BaLi2Ga (R-3m) / r²SCAN+D3(BJ) / density of states within about 0.2 eV of the Fermi level: 0.702 states/eV per atom / mean Fermi velocity: 3.926 10⁵ m/s
FeB-type MnB (Pnma), +1.5% uniaxial strain along [010] / GGA-PBEsol / magnetic moment: 0.88 μB/atom [experiment: unstrained MnB (Pnma): saturation moment per atom = 0.96 μB (extrapolated to 0 K)]
C2H4P4 (Cc, No. 9) / HSE06+D3 / volume: 17.8 Å³/atom
KH2PO3Se (Cm, No. 8) / GGA-PBEsol / lowest optical phonon at the zone centre (negative if imaginary): 78.48 cm⁻¹ / mean electronic relative permittivity: 3.009 / long-wavelength refractive index (mean over directions): 1.735
Cu2HgSnSe2S2 (Fmm2, No. 42), +1.6% biaxial strain in the (001) plane, other dimensions held / HSE / calculated band gap: 0.49 eV
Cs4Au2SbP (Amm2, No. 38) / PET-OMat-S (machine-learned potential) / volume: 40.6 Å³/atom
C22H12N2O2S (P-1), at 2 GPa / rVV10 (remark: without LO-TO splitting) / highest zone-center phonon: 3194 cm-1
La12Zn3Al intermetallic (P4/mmm, No. 123) / GGA-PBEsol (remark: without LO-TO splitting) / highest zone-center phonon: 177 cm-1
Nb2Co2GaBi (I-42d) / r²SCAN / calculated band gap: 1.09 eV
Cu2InBi intermetallic (P4mm, No. 99), on the lattice of Ni2InBi / HSE / calculated band gap: 0.00 eV
In7GaP2As6 (Pmm2, No. 25) / GGA-PBEsol / formation energy: -0.20 eV/atom
CaIn2Bi intermetallic (P4/mmm, No. 123) / LAK (remark: doubtful) / mean Fermi velocity: 7.676 10⁵ m/s